Computed values

SrPbBr3Cl in Pmm2, no. 25 / PBEsol (remark: doubtful: the cell and its end members may not have kept one structure) / alloy formation enthalpy from the P4/mmm parent compounds SrPbCl4 and SrPbBr4 7.149 meV atom⁻¹
SrPbBr2Cl2 in P-4m2 / PBEsol (remark: doubtful: the cell and its end members may not have kept one structure) / alloy formation enthalpy from the P4/mmm parent compounds SrPbCl4 and SrPbBr4 10.75 meV atom⁻¹